Calculated properties

Calculations on Ni2TaAl (#123) with PBEsol yield a ΔEf of -0.45 eV atom⁻¹.

Calculations on NbMoC2 (#174) with PET-OMat-S (machine-learned potential) yield a ΔEf of -0.20 eV atom⁻¹.

With HSE06, we obtain for Mn2IrRh2PtAl2 (I-4) (remark: doubtful: it includes the strain energy of another functional's geometry) a relative energy vs. the P-4m2 ordering with 100% heteroatomic pairs of 12.94 meV/atom.

With HSEsol, we obtain for KHSeO3 (#2) a computed band gap Eg of 5.67 eV.

Calculations on Li2PbSnS2Se2 (#3) (biaxially strained by -1.5% in the (001) plane) with PET-OMat-S (machine-learned potential) (remark: doubtful: it relaxed to a cell whose proportions differ from the given one's by over 8%) yield a strain energy of 0.772 meV/atom and a mean biaxial stress (tension positive) of -0.263 GPa.

With HSE06, we obtain for MgIn2SnO6 (P-6m2) a computed band gap Eg of 1.23 eV.

Calculations on MgZn5S6 (#21) (-2% axial strain in the [001] direction) with evGW0@PBEsol yield a strong-absorption edge at α = 10 × 10⁴ cm⁻¹ of 5.013 eV, a power reflection coefficient at 589 nm of 15.12 %, a refractive index at a wavelength of 589 nm of 2.273, an imaginary refractive index (589 nm) of 0.000, a refractive index at a wavelength of 193 nm of 2.985 and an imaginary refractive index (193 nm) of 0.838.

Calculations on Hf4Fe4Au2Rh2AlIn3 (#42) with PET-OMat-S (machine-learned potential) (remark: without LO-TO splitting) yield a maximum zone-center phonon frequency (no LO-TO splitting) of 277 cm-1.